Ni_4 supported on non-terminated Si(100) with a p(2×2) buckled-dimer structure, lowest-lying isomer found, unreacted with the support; r2SCAN+rVV10 in VASP (remark: this method missed its lab check; an atom lies within the surface; the lowest form lies wholly beneath the top layer; rests on an intact structure that is metastable against reacting with the surface; the flat form may be barely stable, or a saddle; the flat form isn't level); E_b = (E_slab + n E_atom − E_cluster/slab)/n 4.89 eV
a 2-atom Nb cluster on α-cristobalite SiO2(101) with 4.9 F per nm², lowest form found, unreacted with the surface; DFT-PBEsol (remark: the same calculation in r2SCAN+rVV10 missed its lab check; rests on an intact structure that is metastable against reacting with the surface; the program warned about an electronic state; the flat form isn't level); E_b = (E_slab + n E_atom − E_cluster/slab)/n 3.21 eV